Calculated properties

CaIn (I4/mmm), r2SCAN structure / PBEsol + Boltzmann transport with a constant mean free path (remark: the same calculation in r2SCAN missed its lab check; so anisotropic that a polycrystal's value can lie far from the mean) / apparent carrier density from the size of the mean Hall coefficient at 295 K: 2.49 ×10²² cm⁻³ / Hall mobility at 295 K per nm of mean free path: 1.23 cm²/(V s)
first intermediate in the aqueous cleavage of the Zr-N bond of Zr(OH)3-NH2 (a cluster model of the oxidised surface of a nitride of Zr) by H3PO4, 3 further explicit waters, etchant at 1 mol/L, a path on which the metal first binds the new group; at this point: with the bond whole and a new group other than water on the metal / B3LYP-D4/C-PCM / Zr-N distance (bond to the leaving group): 2.386 Å
baddeleyite (zirconia), $\mathrm{Cu_{Zr}}$ defect, charge -2, spin 1/2, about C1 symmetry, nucleus: Cu with 4 O at 1.91 to 2.10 Å, part of the defect and with the most spin / hybrid DFT (HSE06) (remark: transition-metal guests' couplings missed their lab check; much of the isotropic part may be the PAW potential's error; the orbital term is left out, and may be large) / isotropic ⁶³Cu hyperfine coupling a: -311 MHz
diamond cubic Si (Fd-3m), As on Si's site next to interstitial C, charge +1, C1 symmetry, local vibrational mode: the highest of 2 / DFT (r2SCAN) / isotope shift of the harmonic wavenumber (¹³C in place of ¹²C at the defect's C): -31.1 cm-1 / isotope shift of the harmonic wavenumber (³⁰Si in place of ²⁸Si at a Si 1.78 Å from the defect's C): -3.3 cm-1
ferroelectric lithium tantalate (R3c), $\mathrm{Ti_{i}}$ defect / DFT (r2SCAN) (remark: the guest may have taken a host atom's site) / distance from the Ti atom to its nearest neighbour, O (charge +4): 1.90 Å / distance from the Ti atom to its nearest neighbour, O (charge +3): 2.00 Å / distance from the Ti atom to its nearest neighbour, O (charge +1): 2.06 Å / distance from the Ti atom to its nearest neighbour, O (charge 0): 2.08 Å
reaction GeF(NH$_{2}$)(g) + e⁻ → Ge(NH$_{2}$)⁻(g) + F(g) / PBE0-D3(BJ)//ωB97X-D3(BJ) (remark: not checked against measurements) / thermochemical threshold energy at 0 K: 5.08 eV
(101) face of alpha-cristobalite SiO$_{2}$ carrying 4.9 hydroxyls per square nanometre as single silanols, Y atom (in Cl3H2HfO2Y; bonded to 2 O, and to 4 O of the surface) of the adsorbed product of the step Y-O-H* + HfCl4 → Y-O-HfCl3* + HCl (earlier: YCp3 binds at O-H and loses Cp as CpH, then H2O replaces the grafted group's Cp with OH, releasing CpH (twice)), at a coverage of 0.61/nm² / HSE06 ΔSCF on r2SCAN+rVV10 geometries (remark: its lab check passed, but had no case like this; one OH had gained or lost an atom beforehand, which the equation doesn't show; its calibration, in a metal, may not carry over; the product may have lower forms; less sure for a transition metal in a compound) / core-level Y 3d5/2 binding energy (from the vacuum level of the adsorbate-free surface, calibrated to one measured line): 163.71 eV
dissociative electron attachment to gas-phase Ir(PH$_{3}$) giving Ir⁻ + PH$_{3}$ / r2SCAN-D4//ωB97X-D3(BJ) (remark: not checked against measurements) / thermochemical threshold energy at 0 K: 0.69 eV
single Mo adatom on 1 ML pseudomorphic Ag/W(110) / DFT (PBEsol) (remark: not checked against measurements; the clean slab's structure differs between functionals; the added element's arrangement is assumed) / hopping diffusion barrier in the easiest direction: 0.266 eV
surface reaction CHCHCCH_ads → CHCHC_ads + CH_ads over Rh(211) / RPBE//rev-vdW-DF2 (remark: not checked against measurements) / reaction energy (each species adsorbed separately): -0.61 eV
amorphous Al$_{2}$O$_{3}$ with 7.2 OH/nm², tricarbonyl(cycloheptatriene)molybdenum adsorbed, 10 Pa gas pressure, 1.11 nm² cell / transition-state theory on rev-vdW-DF2//r2SCAN+rVV10 (remark: not checked against measurements; one patch of a glass that a learned potential made; the slab has a lower form) / log10 of the equilibrium fractional coverage by the intact molecule, ignoring reactions (250 °C): -6.3
non-crystalline In-Ga oxide of metal composition In:Ga = 1:2, O atom (bonded to 1 In and 2 Ga; 2.55 Å from the defect) at interstitial H (charge -1; as H on metal; nearest metals Ga at 1.5 Å, In at 3.0 Å, In at 3.0 Å, Ga at 3.1 Å and Ga at 3.2 Å) / DFT (r2SCAN) (remark: not checked against measurements; a learned potential made the glass; usually not the lowest form at this charge; without the cell's charged background, about 0.2 eV higher per unit of positive charge; with the core hole its sign may differ) / initial-state O 1s binding-energy shift (relative to its element's mean in the defect-free film): -0.23 eV / initial-state O 1s binding-energy shift (relative to the same atom without the defect): -0.13 eV
wurtzite GaN with In on 33.3% of the cation sites, (0001) film at -1% biaxial strain, one quasi-random Ga32In16N48 cell, single domain / DFT (PBEsol) (remark: not checked against measurements) / elastic constant C11: 300 GPa / elastic constant C12: 132 GPa / elastic constant C13: 98 GPa / elastic constant C33: 331 GPa / elastic constant C44: 71 GPa
isolated neutral V–I diatomic system, lowest state found, E(AB) − E(A) − E(B) / scalar-relativistic PBE0 (remark: not checked against measurements) / interaction energy (2.2 Å apart): -2.265 eV
OH⁻-induced Si-Si cleavage of Si(OSiH$_{3}$)(SiH$_{3}$)$_{2}$-SiH$_{3}$ in water (a cluster model of the Si side of the Si/native oxide interface), 3 added explicit waters, c(etchant) = 1 mol/L, along the associative path / LC-ωPBE-D3(BJ)/SMD//B3LYP-D4 (remark: this method missed its lab check; in ωB97M-V/SMD it lies below a neighboring minimum, so is no barrier from that side) / Gibbs energy of the first transition state relative to the separated reactants (Si-O forms and H transfer, 25 °C): 35.6 kJ/mol / Gibbs energy of the third transition state relative to the separated reactants (H transfer, 25 °C): 23.9 kJ/mol
clean TiN(100), reaction [C2H5O]* + Mo(NtBu)2(NMe2)2 → NMe2* + [C2H5O]Mo(NtBu)2(NMe2) (Mo(NtBu)2(NMe2)2 = bis(tert-butylimido)bis(dimethylamido)molybdenum) at a full inhibitor layer of ethanol (bound by EtOH → C2H5O* + ½ H2; 6.7 per nm²), less one molecule per cell,, slab cell with a surface area of 1.78 nm² / rev-vdW-DF2//r2SCAN+rVV10 (remark: not checked against measurements) / reaction energy (from the separated reactants to the adsorbed products): -0.22 eV / reaction energy (from the separated reactants to the separated products): 0.43 eV